Simulation summary

Calculations on ZrRuNiMg in F-43m with HSE06 yield a calculated bandgap of 0.0 eV. Calculations on YRu2GeSi in I4mm (+2% biaxial strain in the (001) plane) with PET-OMat-S (machine-learned potential) yield an E_strained − E_unstrained of 10.22 meV per atom and an average in-plane normal stress (+ tensile, − compressive) of 4.741 GPa. With SCAN+rVV10, we obtain for AgBO2 in I-42d an electron effective mass m* of 0.48 m₀. With PET-OMat-S (machine-learned potential), we obtain for AuAg2Sn in P4/mmm a bulk modulus of 79 GPa. Calculations on PdAuIn2 in P4/mmm with PBEsol yield a volume of 18 Å^3/atom. With AM05, we obtain for ordered PbS0.2Te0.8 in C2/m (remark: doubtful: it includes the strain energy of another functional's geometry) an E_f of -0.4 eV atom⁻¹. Calculations on Ca2Au2SeTeF2 in P4mm with vdW-DF yield a volume of 21 Å^3/atom. With PET-OMAD-S (machine-learned potential), we obtain for SrPdZnGa2 in I-4m2 a stiffness matrix element C44 of 25.08 GPa, an isotropic Poisson ratio (VRH) of 0.344, a longitudinal wave speed cL in a polycrystal of 3.796 km/s, a transverse sound velocity vt of the polycrystalline aggregate of 1.852 km/s and a Debye characteristic temperature from elastic data of 229.4 K. With PBEsol, we obtain for D019 Fe3Ga (+1.6% biaxial strain in the (10-10) plane) a net magnetization of 1.6 Bohr magnetons per atom. Calculations on SrAg2GeSi in Fmm2 with MS1 yield an electronic density of states near the Fermi level (within about 0.4 eV) of 0.308 states/eV per atom. Calculations on InAl4Sb5 in I-4m2 with HSE03 yield a calculated bandgap of 1.5 eV. Calculations on K2AgIrH6 in P-3m1 with r²SCAN-L yield a volume of 15 Å^3/atom. Calculations on hexagonal La2O3 in P-3m1 (+2.4% shear strain between [0001] and [11-20]) with PBEsol yield a minimum optical phonon frequency ω_min at the Γ point (imaginary modes negative) of 103.7 cm⁻¹, a directionally averaged lattice thermal conductivity κL at 300 K of 3.645 W/(m·K), a κph(300 K) perpendicular to the c axis of 3.765 W/(m·K), a phonon thermal conductivity along the c-axis at 300 K of 3.405 W/(m·K) and a lattice thermal conductivity (κxx + κyy + κzz)/3 at 300 K with one isotope per element of 3.646 W/(m·K). Calculations on RbBiTe2 in R-3m with B1WC yield a calculated direct gap Eg,dir of 1.908 eV. With PBEsol, we obtain for Sr2AuP in Fm-3m (remark: without LO-TO splitting) an ω_max(Γ) of 155 cm⁻¹. With r2SCAN, we obtain for MgGaBi in F-43m an electron effective mass m* of 0.13 m₀. With OFR2, we obtain for Ti2VCu in P4_2/mmc a calculated bandgap of 0.0 eV. Calculations on Pt3Cu in I4/mmm with MACE-MPA-0 (machine-learned potential) yield a relative energy E_rel (reference: Cmmm structure) of 32.16 meV per atom. With r2SCAN, we obtain for AuGeTe4 in C2/m a minimum optical phonon frequency ω_min at the Γ point (imaginary modes negative) of -52.42 cm⁻¹. Calculations on Ti2NiPt in P4mm with RPA@r²SCAN yield an E_f of -0.5 eV atom⁻¹. Calculations on C2F6O3 in P-1 (at 3 GPa) with rVV10 (remark: without LO-TO splitting) yield an ω_max(Γ) of 1205 cm⁻¹. Calculations on IrNi2InC in P4/mmm with LDA yield an electronic density of states near the Fermi level (within about 0.4 eV) of 0.505 states/eV per atom. Calculations on PtFe2Pd in P4/mmm with r2SCAN yield an electronic density of states near the Fermi level (within about 0.4 eV) of 0.617 states/eV per atom, a degree of spin polarisation around EF of -60.29 %, a largest normal-mode wavenumber at the simulation cell's Brillouin-zone center of 250.8 cm⁻¹ and a largest local spin magnetic moment μ_spin of 3.282 μB. Calculations on Ba2GaNbO6 in Fm-3m with PBEsol (remark: doubtful) yield an electron effective mass m* of 1.58 m₀.